First-principles data

Crystal, Symmetry, Method, States at the Fermi level [per eV per atom]
LaMgZn₂Ga₂, "P3̄m1, trigonal", r2SCAN, 0.40